Calculated properties

According to DFT-r2SCAN, orthorhombic Zr2TaC3 [Pnma, No. 62] has a unscreened plasma energy of free electrons of 5.02 eV, a least unscreened plasma energy over polarisations of 4.90 eV, a lowest plasmon of 17.23 eV, a sunlight absorbed by an opaque piece of 51 %, a daylight through a 10 nm film of 42 % and a width of hyperbolic range of 0.00 eV.
At the DFT-r2SCAN level, hexagonal V2SiC [P63/mmc, No. 194] shows a states at the Fermi level of 0.48 per eV per atom.
According to DFT-r2SCAN, CrMnNi2 [I-4m2] has a mean Bader basin volume (Cr) of 10.8 Å³, a mean Bader basin volume (Mn) of 11.3 Å³ and a mean Bader basin volume (Ni) of 12.8 Å³.
According to DFT-r2SCAN, tetragonal Sc2MgGe2 [P4/mbm, No. 127] has an elastic constant (C11) of 159 GPa, an elastic constant (C12) of 50.5 GPa, an elastic constant (C13) of 51.5 GPa, an elastic constant (C33) of 152 GPa, an elastic constant (C44) of 79.9 GPa and an elastic constant (C66) of 79.5 GPa.
According to r²SCAN+rVV10, Ag2CdCl4 [I-42m] has a volume of 26.1 Å³ per atom.
At the DFT-r2SCAN level, tetragonal IrPt2 [I4/mmm, No. 139] shows a formation energy of 0.08 eV per atom.
At the DFT-r2SCAN level, tetragonal Y5SnS4 [I4/m, No. 87] shows a mean interband ε2 from 800 to 2500 nm of 10.
According to DFT-HSE06, monoclinic K3Ac2NpS6 [C2/m, No. 12] has a calculated band gap of 2.31 eV.
At the DFT-r2SCAN level, tetragonal CaIr2Zn2B [P4/mmm, No. 123] shows a states at Fermi level with spin-orbit coupling of 0.32 per eV per atom and a cohesive energy with spin-orbit coupling of 4.50 eV/atom.
At the r²SCAN+rVV10 level, rhombohedral vanadium disulfide (VS2) [R-3m, No. 166] shows a quadrupole coupling size (S) of 7.11 MHz and a highest NQR line (S) of 3.55 MHz.
At the DFT-r2SCAN level, monoclinic Na5PuS5 [C2/m, No. 12] shows a formation energy of -1.39 eV per atom.
According to DFT-HSE06, trigonal EuGaSnH [P3m1, No. 156] has a calculated band gap of 0.41 eV.
According to r²SCAN+U, orthorhombic chromium dioxide (CrO2) [Pnma, No. 62] has a mean Bader charge (Cr) of 2.06 e and a mean Bader charge (O) of -1.03 e.
At the r²SCAN shifted to the HSE06 gap level, triclinic SrGe2O5 [P-1, No. 2] shows a refractive index at 589 nm (at 46° from a) of 1.84, a refractive index at 589 nm (at 50° from c) of 1.87 and a refractive index at 589 nm (at 46° from b) of 1.88.
According to DFT-r2SCAN, Pd5CuZn4 [P4/mmm] has a mean Bader charge (Pd) of -0.43 e, a mean Bader charge (Cu) of 0.21 e and a mean Bader charge (Zn) of 0.49 e.
According to DFT-r2SCAN, monoclinic Mg2AlSn [P21/m, No. 11] has a mean Bader charge (Mg) of 1.50 e, a mean Bader charge (Al) of -0.67 e and a mean Bader charge (Sn) of -2.33 e.
At the r²SCAN+rVV10 level, monoclinic C13H18N2O4 [Cc, No. 9] shows an electrons per atom (filled shells, N 2p) of 3.9 and a band centre from the valence band top (filled shells, N 2p) of -5.83 eV.
According to r²SCAN+U, monoclinic CaAc2CoO6 [P21/c, No. 14] has a nearest neighbours (Co–O) of 1.88 Å, a nearest neighbours (Ca–O) of 2.23 Å and a nearest neighbours (Ac–O) of 2.54 Å.
At the DFT-r2SCAN level, orthorhombic Ba5Sn2 [Ibam, No. 72] shows a states at the Fermi level per eV per atom of its element (Ba 5d) of 0.17, a states at the Fermi level per eV per atom of its element (Sn 5s) of 0.006 and a states at the Fermi level per eV per atom of its element (Sn 5p) of 0.086.
At the r²SCAN+rVV10 level, orthorhombic BaCuSn2Se4 [Cmcm, No. 63] shows an electrons per atom (filled shells, Ba 5p) of 6.0, a band centre from the Fermi level (filled shells, Ba 5p) of -13.35 eV, an electrons per atom (filled shells, Cu 3d) of 9.8, a band centre from the Fermi level (filled shells, Cu 3d) of -2.11 eV, an electrons per atom (filled shells, Sn 5s) of 1.8 and a band centre from the Fermi level (filled shells, Sn 5s) of -6.03 eV.
At the DFT-r2SCAN level, cubic Zn7In [Fm-3m, No. 225] shows a permittivity at 633 nm (ε1) of -31 and a permittivity at 633 nm (ε2) of 3.9.
At the r²SCAN+U level, eldfellite-type NaV(SO4)2 shows a magnetic moment of 0.00 μB per atom.
According to DFT-r2SCAN, monoclinic Pt3Cu8 [C2/m, No. 12] has a unscreened plasma energy of free electrons of 5.51 eV, a least unscreened plasma energy over polarisations of 5.00 eV, a plasmonic quality −ε1/ε2 at 633 nm of 0.53, a sunlight absorbed by an opaque piece of 32 %, a daylight through a 10 nm film of 26 % and a width of hyperbolic range of 0.00 eV.
According to r²SCAN + spin-orbit coupling, α-Ga4GeO8 has a valence spin splitting of 0.00 meV, a valence spin splitting coefficient α of 0.00 eV Å, a conduction spin splitting of 0.00 meV and a conduction spin splitting coefficient α of 0.00 eV Å.